Simulation summary

At the r2SCAN level, orthorhombic Pd3Ag in No. 65 shows a lattice parameter a of 5.548 Å, a b-axis lattice constant of 8.032 Å and a lattice parameter c of 2.770 Å.
According to r2SCAN, Sb incorporated on the Si sublattice (site 5 of 6) in triclinic Sn2Ge2Si3 in No. 1 (substituted fraction x = 1/12) has a lattice parameter a of 4.190 Å, a b-axis lattice constant of 7.168 Å, a lattice parameter c of 12.37 Å, a mean distance between the dopant and its 4 nearest neighbours of 2.711 Å and a relative change in volume per atom of 2.371 %.
According to PBEsol, a (110) film of CoPt2Cu (about 8 Å thick) has a lattice parameter a of 3.820 Å, a b-axis lattice constant of 7.187 Å, an average nearest-neighbor distance of 2.546 Å and a thickness between the outermost atoms of 5.708 Å.
At the r2SCAN level, Pt incorporated on the Pd sublattice (4-fold site) in orthorhombic Ba2YPd3Sb4 in No. 21 (substituted fraction x = 1/9) shows a lattice parameter a of 6.711 Å, a b-axis lattice constant of 6.718 Å, a lattice parameter c of 11.79 Å, a mean distance between the dopant and its 4 nearest neighbours of 2.948 Å and a relative change in volume per atom of -0.377 %.
According to r2SCAN, monoclinic MgCd5S4Te2 in No. 8 has a lattice parameter a of 15.88 Å, a b-axis lattice constant of 4.306 Å and a lattice parameter c of 10.19 Å.
At the r2SCAN level, Li incorporated on the Au sublattice in tetragonal Sr2Au in No. 140 (substituted fraction x = 1/8) shows a lattice parameter a of 7.761 Å, a lattice parameter c of 7.318 Å, a mean distance between the dopant and its 10 nearest neighbours of 3.478 Å and a relative change in volume per atom of 2.351 %.
At the r2SCAN level, monoclinic YScCO in No. 12 shows a lattice parameter a of 6.145 Å, a b-axis lattice constant of 3.548 Å, a lattice parameter c of 11.56 Å, a density of 4.334 g/cc, an average nearest-neighbor distance of 2.216 Å and an average bond length from Sc to its 4 closest atoms of 2.213 Å.
At the r2SCAN level, Sb incorporated on the Te sublattice in tetragonal AgHg2InTe4 in No. 121 (substituted fraction x = 1/16) shows a lattice parameter a of 6.558 Å, a lattice parameter c of 12.91 Å, a mean distance between the dopant and its 4 nearest neighbours of 2.737 Å and a relative change in volume per atom of -0.511 %.